Formula	Case	Theory	Ga-Ga bond length of the newly formed bond in the product [Å]	r(Ga-H), bond formed, in the product geometry [Å]
H-covered GaN(0001)	reaction GaH(g) + H* → GaH2* (insertion in a surface bond) at a surface Ga atom, H on three top atoms in four, 1.05 nm² cell	r2SCAN+rVV10	2.44	1.55